## rhombohedral PbSiBi2 [R3m, no. 160]
GGA-PBEsol results
V/N: 33.8 A^3/atom